Simulation summary

According to r²SCAN, Cs2Mo15S19 (R-3c) has an average partial charge on cesium by Bader partitioning of 0.85 e, an average partial charge on molybdenum by Bader partitioning of 1.02 e and an average partial charge on sulfur by Bader partitioning of -0.89 e.

According to r2SCAN+rVV10, La4GeAs2Te (P2/m, no. 10) has a Ge 4p-band center vs. E_F (occupied states) of -0.81 eV, a n(As 4s) per atom summed over filled states of 1.5, an As 4s-band center vs. E_F (occupied states) of -9.96 eV, a n(As 4p) per atom summed over filled states of 3.8, an As 4p-band center vs. E_F (occupied states) of -1.99 eV and a n(Te 5s) per atom summed over filled states of 1.6.

According to r2SCAN+U shifted to the HSE06 gap, Mg2MnNbO6 (P1, no. 1) has a direct optical absorption onset E_onset at 1 μm⁻¹ of 2.92 eV, a calculated absorption onset energy minus bandgap of 0.03 eV, a direct optical absorption onset E_onset at 10 μm⁻¹ of 3.16 eV, a direct-transition absorption coefficient α(589 nm) of 0.00 per μm and an ideal solar cell efficiency for a 0.5 μm thick absorber with direct absorption only of 3.8 %.

According to r²SCAN, SrRu2BP (I4mm, no. 107) has a density of states at the Fermi level of 0.22 per eV per atom.